With RPBE, we obtain for NiAl (Pm-3m) (uniaxial deformation normal to the (100) planes, Poisson effect suppressed) (remark: past the first instability in r2SCAN) a true tensile stress (at 21% tensile strain) of 21.2 GPa, a true tensile stress (at 24% tensile strain) of 22.6 GPa, a true tensile stress (at 27% tensile strain) of 23.8 GPa, a true tensile stress (at 30% tensile strain) of 24.8 GPa, a true tensile stress (at 33% tensile strain) of 25.6 GPa and a true tensile stress (at 36% tensile strain) of 26.4 GPa.

Calculations on the reaction Al-O + NH3 → Al-NH2 + H-O of one molecule with one Al-O bond in amorphous-phase HfAl2O5 (scission of a representative 1.82 Å bond, with 5 O around the attacked aluminum and 3 Al around the leaving oxygen, whose other bonds lie 98° and 132° from it) with PBE0-D3(BJ) on r2SCAN+rVV10 geometries (remark: the same calculation in r2SCAN+rVV10 missed its lab check on reaction energies; a learned potential made the glass; other bonds change too; the search is unsure in glasses with a metal; the attacked bond doesn't fully break) yield a reaction energy (from the free gas and the empty glass, negative if favourable) of 1.44 eV.

With transition-state theory on ωB97M-V//PBE0-D3(BJ), we obtain for the gas-phase reaction InH2Et → InH3 + C2H4 (remark: not checked against measurements) a log10 of the high-pressure rate constant in s⁻¹ (200 °C) of -4.0, a log10 of the high-pressure rate constant in s⁻¹ (300 °C) of -1.1 and a log10 of the high-pressure rate constant in s⁻¹ (400 °C) of 1.0.

With ωB97M-V//ωB97X-D3(BJ), we obtain for the gas-phase dissociative electron attachment e⁻ + Sn(CH2SiMe3)Cl3 → SnCl3 + CH2SiMe3⁻ (remark: not checked against measurements) a thermochemical threshold energy at 0 K of 2.16 eV.

Calculations on the gas-phase ligand exchange WF6 + SiH(CH3)3 → WHF5 + SiF(CH3)3 with ωB97M-V//ωB97X-D3(BJ) (remark: not checked against measurements) yield a reaction enthalpy at 298 K of 13.8 kJ/mol, a Gibbs energy of reaction at 100 °C and 1 bar of 0.0 kJ/mol, a Gibbs energy of reaction at 200 °C and 1 bar of -3.2 kJ/mol, a Gibbs energy of reaction at 300 °C and 1 bar of -6.3 kJ/mol and a Gibbs energy of reaction at 400 °C and 1 bar of -9.4 kJ/mol.

Calculations on the reaction Hf* + 4 F* + 3 Zn(C2H5)2(g) → Hf vacancy + HfF(C2H5)3(g) + 3 ZnF(C2H5)(g) at a top Hf atom (originally bonded to 6 F) on HfF4(100) (1.52 nm² cell) with ωB97M-V//r2SCAN+rVV10 (remark: r2SCAN+rVV10 missed its lab check on which materials etch) yield an overall reaction energy per atom removed of 7.22 eV.

With r2SCAN meta-GGA, we obtain for the Σ29 (520)[001] symmetric tilt grain boundary in CsCl-type RuAl (remark: not checked against measurements; a lower structure may exist) a grain boundary energy of 1.418 J/m² and an excess volume per area of 0.29 Å.

With r2SCAN with HSE06 band edges, we obtain for B on O's site in rutile TiO2 (P42/mnm) (in the growth that favours it most, with chemical potentials relative to the elements of -0.83 eV for B and -3.71 eV for O) (remark: an unsure finite-size correction; not checked against measurements) a formation energy with Fermi level at valence band top (charge +5) of -13.62 eV and a formation energy with Fermi level in mid gap of -5.18 eV.

Calculations on the formation of COH* and H* from adsorbed CHOH on (010)-oriented ScSi with Sc/Si surface termination (Miller indices for c < a < b) with harmonic transition-state theory on r2SCAN+rVV10//rev-vdW-DF2 (remark: the same calculation in rev-vdW-DF2 missed its lab check on barriers) yield a log10 of the forward rate constant in s⁻¹ (200 °C) of 3.8, a log10 of the forward rate constant in s⁻¹ (300 °C) of 5.5 and a log10 of the forward rate constant in s⁻¹ (400 °C) of 6.7.

With DD-r2SCAN, we obtain for the fluorine–magnesium complex (F_i–Mg_Ga) in GaN (global-minimum configuration found for each charge state) (remark: not checked against measurements) a transition level above valence band (-1/-2) of 1.65 eV, a pressure coefficient of the transition level's height above the valence band (-1/-2) of -3 meV/GPa and a pressure coefficient of the transition level's depth below the conduction band (-1/-2) of 41 meV/GPa.

Calculations on the gas-phase reaction SbMe2F → SbMe2 + F with r2SCAN-D4//PBE0-D3(BJ) yield a bond dissociation enthalpy at 298 K of 456.8 kJ/mol.

With RPBE//rev-vdW-DF2, we obtain for CH2CNH on Ni-terminated δ-Ni2Si(100), indexed with b < a < c (remark: the same calculation in rev-vdW-DF2 missed its lab check) an adsorption energy (negative if bound) of -1.22 eV and a formation energy (against CH4(g), NH3(g) and H2(g)) of 3.21 eV.

With PBEsol on r2SCAN geometries, we obtain for an K atom inserted into amorphous Ti37Al27C36 (largest interstitial voids as initial sites, relaxed, arithmetic mean over sites) (remark: not checked against measurements; a learned potential made the glass; the glass settled further at some sites) a solution energy (against bulk K) of 2.75 eV.

With optB88-vdW//r2SCAN+rVV10, we obtain for the reaction Ru(tmm)(CO)3 → Ru(tmm)(CO)2* + CO (Ru(tmm)(CO)3 = tricarbonyl(trimethylenemethane)ruthenium) on a-SiO2 (4.1 OH/nm²) (1.45 nm² periodic slab model) (remark: not checked against measurements; one patch of a glass that a learned potential made; the slab has a lower form) a reaction energy (from the separated reactants to the adsorbed products) of 0.57 eV, a reaction energy (from the separated reactants to the separated products) of 0.67 eV and a desorption energy of the gaseous product of 0.10 eV.

Calculations on YPdAl (Pnma) (r2SCAN structure, axes b < a < c) with r2SCAN+SOC yield a ballistic conductance per area (across the (111) plane) of 0.405 ×10¹⁵ S/m².

With HSE06 (partly with r2SCAN force constants) + T-matrix and Boltzmann transport, we obtain for Au on Ga's site in β-Ga2O3 (C2/m) (octahedral Ga site, charge +2, no free-carrier scattering, 1e20 defects/cm³) (remark: the same calculation in r2SCAN missed its lab check on dopants that give free carriers; the defect's scattering is probably a little low; the longest shear waves are probably too slow) a mean phonon-defect scattering rate from the force-constant change alone (1 THz) of 0.22 ns⁻¹.